DFT results

- In₂BiAs (#122): the RPA on a second structure type (on r2SCAN's orbitals) random phase approximation (RPA) energy difference, α-NaFeO₂-type minus given structure 94 meV per atom, absolute RPA energy difference from the α-NaFeO₂-type structure 94 meV per atom
- chalcopyrite MgSiP₂: the RPA on a second structure type (on r2SCAN's orbitals) random phase approximation (RPA) energy difference, α-NaFeO₂-type minus given structure 292 meV per atom, absolute RPA energy difference from the α-NaFeO₂-type structure 292 meV per atom
- CdSnSb2 (I-42d): the RPA on a second structure type (on r2SCAN's orbitals) random phase approximation (RPA) energy difference, α-NaFeO₂-type minus given structure 99 meV per atom, absolute RPA energy difference from the α-NaFeO₂-type structure 99 meV per atom
- chalcopyrite BeGeP₂: the RPA on a second structure type (on r2SCAN's orbitals) random phase approximation (RPA) energy difference, α-NaFeO₂-type minus given structure 599 meV per atom, absolute RPA energy difference from the α-NaFeO₂-type structure 599 meV per atom